Formula, System, Method, Remark, Defect level (-1/-2) above EV of 4H-SiC [eV]
C on Si's site near the interface of nitrided SiO2 on the polar faces of 4H-SiC, "3.9 Å into the 4H-SiC from interface 2, the C face, (000-1), of 4H-SiC against nitrided SiO2, at a site bonded to 4 C", HISS, one site in one model; a metastable level in HSE06; the same calculation in HSE06 missed its lab check, 3.45